beta-Si3N4 [P63/m], Pt on Si's site, charge -3, spin 1/2, about C1 symmetry, nucleus: N with 2 Si at 1.66 to 1.67 Å and 1 Pt at 2.16 Å, 2.16 Å from the atom with the most spin | r²SCAN on HSE06 geometries (remark: in a test radical the isotropic part was over 25% off the all-electron value) | a_iso(¹⁴N) 66.8 MHz | ¹⁴N anisotropic hyperfine constant b (A∥ = a + 2b) 9.23 MHz